Computed values

| formula | case | functional | remark | result |
|---|---|---|---|---|
| wurtzite GaN with Mg on 8.33% of the cation sites and Si on 8.33% of the cation sites | (0001) film at 0% biaxial strain, one quasi-random Ga40Mg4Si4N48 cell | r²SCAN | not checked against measurements | a-axis lattice parameter 3.176 Å; c-axis length 5.169 Å |
| polar Pca2₁ phase of HfO₂ with 3.12 cat.% Ta and N on 1.56% of anion sites | unstressed, disorder represented by a single Hf₃₁TaO₆₃N quasirandom cell | HSE06 | not checked against measurements | a-axis lattice parameter 5.244 Å; lattice parameter b 5.029 Å; c-axis length 5.060 Å |
| polar o-HfO₂ with 18.8% of the cations replaced by Dy and 4.69% of the O sites left vacant as compensation | unstressed, disorder represented by a single Hf₂₆Dy₆O₆₁ quasirandom cell | r²SCAN | not checked against measurements; the polar phase is strongly distorted | a-axis lattice parameter 5.231 Å; lattice parameter b 5.113 Å; c-axis length 5.138 Å |
| rock-salt Al₀.₇₅Sc₀.₂₅N doped with 8.33 at.% Y (cation basis) | unstressed, disorder represented by a single Al₃₂Sc₁₂Y₄N₄₈ quasirandom cell | PBEsol | not checked against measurements | a-axis lattice parameter 4.256 Å |
| Lu-substituted Ga₀.₇₅Sc₀.₂₅N in the zinc blende structure, with a Lu cation site fraction of 2.08% | unstressed, disorder represented by a single Ga₃₅Sc₁₂LuN₄₈ quasirandom cell | PBEsol | not checked against measurements | a-axis lattice parameter 4.598 Å |
| polar orthorhombic (Pca21) HfO2 with Gd on 12.5% of the cation sites and Ta on 12.5% of the cation sites | stress-free, one quasi-random Hf24Gd4Ta4O64 cell | HSE06 | not checked against measurements | a-axis lattice parameter 5.275 Å; lattice parameter b 5.068 Å; c-axis length 5.098 Å |
| polar orthorhombic (Pca21) Hf0.25Zr0.75O2 with Sr on 3.12% of the cation sites and compensating vacancies on 1.56% of the O sites | stress-free, one quasi-random Zr24Hf7SrO63 cell | PBEsol | not checked against measurements | a-axis lattice parameter 5.260 Å; lattice parameter b 5.048 Å; c-axis length 5.088 Å |
| Chevrel phase CdMo₆Se₈ | - | r²SCAN | - | hexagonal lattice constant a 9.807 Å; hexagonal lattice constant c 11.369 Å |
| ZnO, layered hexagonal, buckling suppressed by constraint, In dopant on 4.17% and compensating V_cation on 2.08% of cation sites | unstressed, disorder represented by a single Zn₄₅In₂O₄₈ quasirandom cell | LDA | not checked against measurements | a-axis lattice parameter 3.386 Å; c-axis length 4.430 Å |
| perovskite polymorph of KTaO₃ | pseudomorphic (001) layer, equibiaxial strain -2%, crystal symmetry P4mm, pseudocubic axis convention a ≤ b | r2SCAN+rVV10 | not checked against measurements | cell length a 3.902 Å; b 3.902 Å; cell length c 4.049 Å; formula unit volume V_fu 61.66 Å³; mean metal–anion–metal bridging angle between octahedra 175.0 deg |
| rock-salt AlN doped with 16.7 at.% Cr (cation basis) | unstressed, disorder represented by a single Al₄₀Cr₈N₄₈ quasirandom cell | r²SCAN | not checked against measurements; an electronic state is unsure | a-axis lattice parameter 4.064 Å |
| AlN with 16.7% cation-site Lu doping in the layered-hexagonal (h-BN-type) phase, layers held planar | Al₄₀Lu₈N₄₈ SQS supercell, one configuration, coherent with wurtzite (0001) at +3% biaxial strain | LDA | not checked against measurements | a-axis lattice parameter 3.284 Å; c-axis length 4.356 Å |